{"compound": "3R-silver indium oxide", "method": "G0W0 from r2SCAN", "calculated smallest vertical QP gap minus fundamental QP gap (G₀W₀ without e–h interaction) [eV]": 0.89}
{"compound": "ordered Mg0.5Zn0.5TiO3", "space_group": "R3", "method": "G0W0 from r2SCAN", "calculated smallest vertical QP gap minus fundamental QP gap (G₀W₀ without e–h interaction) [eV]": 0.05}
{"compound": "Ba2Si5N8", "space_group": "Pmn21", "method": "G0W0 from r2SCAN", "calculated smallest vertical QP gap minus fundamental QP gap (G₀W₀ without e–h interaction) [eV]": 0.00}
{"compound": "palladium diselenide", "space_group": "C2/c", "method": "G0W0 from r2SCAN", "calculated smallest vertical QP gap minus fundamental QP gap (G₀W₀ without e–h interaction) [eV]": 0.06}
{"compound": "GaOF", "space_group": "P41212", "method": "G0W0 from r2SCAN", "calculated smallest vertical QP gap minus fundamental QP gap (G₀W₀ without e–h interaction) [eV]": 0.00}
{"compound": "alpha-aluminum orthophosphate", "method": "G0W0 from r2SCAN", "calculated smallest vertical QP gap minus fundamental QP gap (G₀W₀ without e–h interaction) [eV]": 0.08}
{"compound": "ordered Cs2K0.5Li0.5GaF6", "space_group": "R-3m", "method": "G0W0 from r2SCAN", "calculated smallest vertical QP gap minus fundamental QP gap (G₀W₀ without e–h interaction) [eV]": 0.00}
{"compound": "beta-silver aluminum oxide", "method": "G0W0 from r2SCAN", "calculated smallest vertical QP gap minus fundamental QP gap (G₀W₀ without e–h interaction) [eV]": 0.28}
{"compound": "Al4SiC4", "space_group": "P63mc", "method": "G0W0 from r2SCAN", "calculated smallest vertical QP gap minus fundamental QP gap (G₀W₀ without e–h interaction) [eV]": 0.71}
{"compound": "C4A3", "space_group": "I-43m", "method": "G0W0 from r2SCAN", "calculated smallest vertical QP gap minus fundamental QP gap (G₀W₀ without e–h interaction) [eV]": 0.00}
{"compound": "RhSc3O6", "space_group": "R-3", "method": "G0W0 from r2SCAN", "calculated smallest vertical QP gap minus fundamental QP gap (G₀W₀ without e–h interaction) [eV]": 0.00}
{"compound": "InBiO4", "space_group": "P2/c", "method": "G0W0 from r2SCAN", "calculated smallest vertical QP gap minus fundamental QP gap (G₀W₀ without e–h interaction) [eV]": 0.00}
{"compound": "monoclinic distrontium silicate", "method": "G0W0 from r2SCAN", "calculated smallest vertical QP gap minus fundamental QP gap (G₀W₀ without e–h interaction) [eV]": 0.03}
{"compound": "ZrBa6O8", "space_group": "Fm-3m", "method": "G0W0 from r2SCAN", "calculated smallest vertical QP gap minus fundamental QP gap (G₀W₀ without e–h interaction) [eV]": 0.00}
{"compound": "NdRbS2", "space_group": "R-3m", "method": "G0W0 from r2SCAN", "remark": "4f levels left out", "calculated smallest vertical QP gap minus fundamental QP gap (G₀W₀ without e–h interaction) [eV]": 0.51}
{"compound": "MgZrO3", "space_group": "R3c", "method": "G0W0 from r2SCAN", "calculated smallest vertical QP gap minus fundamental QP gap (G₀W₀ without e–h interaction) [eV]": 0.01}